We ran DFT-PBE on neutral nickel on the selenium site in nickel diselenide (No. 205) (24-site supercell) and found that its D(E) averaged from about 0.4 eV below to about 0.4 eV above EF is 0.695 states/eV per atom.